atomic Cl adsorbed on Mo/Si-terminated tetragonal MoSi2(110) by rev-vdW-DF2 → nearest surface Mo distance from adsorbate Cl 2.38 angstrom